Computed values

compound & space group & theory & result \\
\hline
Ba$_2$Ru$_7$O$_{18}$ & P$\bar{1}$, #2 & Meep, on r²SCAN with the gap of HSE06 & wire-grid extinction ratio at 365 nm 12.6 dB; wire-grid transmittance at 365 nm 64 % \\
AgZnGaPo$_3$ (010) & Cm, #8 & r²SCAN+rVV10 & ionization potential 4.88 eV \\
perovskite calcium zirconium sulfide & - & AMSET without the carriers' screening of phonons (r²SCAN's bands fitted to HSE06's, with spin-orbit coupling) & share of polar phonons in the pure crystal's scattering of holes at 600 K 99 %; ratio of the best axis's peak power factor with holes at 600 K by AMSET to the worst axis's at that doping 2.3; peak power factor with holes at 600 K by AMSET along the best axis 6.1 μW/(cm K²); conductivity with 10¹⁹ holes per cm³ at 600 K by AMSET 16 S/cm; mobility with 10¹⁹ holes per cm³ at 600 K by AMSET 10 cm²/(V s) \\
Y5AsS4 & Immm & anisotropic Eliashberg theory in r²SCAN & superconducting temperature by anisotropic Eliashberg theory in r2SCAN, with any correction for spin-orbit coupling 2.3 K \\